DFT results

- MgCd3B8 (P6/mmm): r2SCAN D(E) averaged from about 0.4 eV below to about 0.4 eV above E$_{F}$ 0.203 states/eV per atom, formation energy referenced to the P6/mmm phases of MgB$_{2}$ and CdB$_{2}$ 12.03 meV atom⁻¹
- ScGa2 (P21/m): MS-PBEl D(E) averaged from about 0.4 eV below to about 0.4 eV above E$_{F}$ 0.556 states/eV per atom
- orthorhombic Ba$_{2}$Au$_{4}$ZnGaIn$_{2}$ (#21): r2SCAN D(E) averaged from about 0.4 eV below to about 0.4 eV above E$_{F}$ 0.521 states/eV per atom, ω$_{max}$(Γ) of the simulation cell 152.1 cm⁻¹, formation energy referenced to the I-4m2 phases of BaAu$_{2}$ZnIn and BaAu$_{2}$GaIn 2.037 meV atom⁻¹
- orthorhombic LiAgO (#65): r²SCAN+D3(BJ)-ATM D(E) averaged from about 0.4 eV below to about 0.4 eV above E$_{F}$ 0.089 states/eV per atom
- Rh10SnPb (C2/m): OFR2 D(E) averaged from about 0.4 eV below to about 0.4 eV above E$_{F}$ 1.220 states/eV per atom
- Ba3Fe2PbO9 (P-3m1): HSE12s (remark: not the ground state) D(E) averaged from about 0.4 eV below to about 0.4 eV above E$_{F}$ 0.077 states/eV per atom, near-E$_{F}$ spin polarization 97.45 %, maximum spin magnetic moment on a single atom 3.966 Bohr magnetons
- AgIn2NiBi2 (F222): PBEsol D(E) averaged from about 0.4 eV below to about 0.4 eV above E$_{F}$ 0.465 states/eV per atom
- triclinic NbMoW$_{10}$ (#2): HSE06 D(E) averaged from about 0.4 eV below to about 0.4 eV above E$_{F}$ 0.324 states/eV per atom
- Zr4Hf3TiGe4 (I-42m): r2SCAN D(E) averaged from about 0.4 eV below to about 0.4 eV above E$_{F}$ 0.681 states/eV per atom
- cubic dizirconium carbide (#227): r²SCAN+SOC D(E) averaged from about 0.4 eV below to about 0.4 eV above E$_{F}$ 0.397 states/eV per atom
- orthorhombic Mo$_{4}$GeSi$_{7}$ (#25): HSE06 D(E) averaged from about 0.4 eV below to about 0.4 eV above E$_{F}$ 0.062 states/eV per atom
- hexagonal V$_{3}$ZnC$_{2}$ (#194): optB86b-vdW D(E) averaged from about 0.4 eV below to about 0.4 eV above E$_{F}$ 0.577 states/eV per atom
- orthorhombic V$_{2}$Cu$_{3}$Pd$_{3}$ (#21): r2SCAN (remark: not the ground state) D(E) averaged from about 0.4 eV below to about 0.4 eV above E$_{F}$ 0.753 states/eV per atom, near-E$_{F}$ spin polarization 51.78 %, ω$_{max}$(Γ) of the simulation cell 261.3 cm⁻¹, maximum spin magnetic moment on a single atom 1.780 Bohr magnetons
- cubic SiGe (#199), constrained to the SiSn lattice: TM D(E) averaged from about 0.4 eV below to about 0.4 eV above E$_{F}$ 0.163 states/eV per atom
- tetragonal Sr$_{3}$V$_{2}$O$_{6}$ (#139): r2SCAN D(E) averaged from about 0.4 eV below to about 0.4 eV above E$_{F}$ 0.364 states/eV per atom, near-E$_{F}$ spin polarization 81.33 %, maximum spin magnetic moment on a single atom 1.435 Bohr magnetons
- tetragonal Mg$_{3}$ZnZr$_{4}$Rh$_{4}$ (#107): PBEsol D(E) averaged from about 0.4 eV below to about 0.4 eV above E$_{F}$ 0.605 states/eV per atom, G$_{H}$ 56.74 GPa, Young's modulus (Voigt–Reuss–Hill average) 144.2 GPa, ω$_{max}$(Γ) of the simulation cell 317.0 cm⁻¹, formation energy referenced to the P4/nmm phases of MgZrRh and ZnZrRh 1.335 meV atom⁻¹, Poisson's ratio (Voigt–Reuss–Hill average) 0.271
- hexagonal Hf$_{5}$TiS$_{6}$ (#189), biaxially strained by +2% in the (0001) plane, cell otherwise fixed: r2SCAN D(E) averaged from about 0.4 eV below to about 0.4 eV above E$_{F}$ 0.136 states/eV per atom, E$_{strain}$ 13.98 meV atom⁻¹, average in-plane normal stress (+ tensile, − compressive) 6.377 GPa
- trigonal NbTaCN (#157): LDA D(E) averaged from about 0.4 eV below to about 0.4 eV above E$_{F}$ 0.393 states/eV per atom
- orthorhombic Pd$_{8}$CuAu (#65): WC D(E) averaged from about 0.4 eV below to about 0.4 eV above E$_{F}$ 1.441 states/eV per atom
- CuTi2SbP2 (Pmm2): SG4 D(E) averaged from about 0.4 eV below to about 0.4 eV above E$_{F}$ 0.699 states/eV per atom, formation energy referenced to the P-4m2 phases of CuTi$_{2}$Sb$_{3}$ and CuTi$_{2}$P$_{3}$ 82.29 meV atom⁻¹
- trigonal Zr$_{3}$Ti$_{2}$NbN$_{6}$ (#156): vdW-DF3-opt1 D(E) averaged from about 0.4 eV below to about 0.4 eV above E$_{F}$ 0.396 states/eV per atom
- orthorhombic HfNiGe (#62): rev-vdW-DF2 D(E) averaged from about 0.4 eV below to about 0.4 eV above E$_{F}$ 0.399 states/eV per atom
- monoclinic Ga$_{2}$Al$_{4}$N$_{3}$As$_{3}$ (#8), -0.8% [100] uniaxial strain: LDA D(E) averaged from about 0.4 eV below to about 0.4 eV above E$_{F}$ 0.074 states/eV per atom, E$_{strain}$ 0.339 meV atom⁻¹, applied uniaxial stress (σ > 0 for tension) -0.935 GPa
- monoclinic HfTaVC$_{2}$ (#5): HISS+SOC D(E) averaged from about 0.4 eV below to about 0.4 eV above E$_{F}$ 0.248 states/eV per atom, formation energy referenced to the Immm phases of HfV$_{2}$C$_{2}$ and HfTa$_{2}$C$_{2}$ 53.83 meV atom⁻¹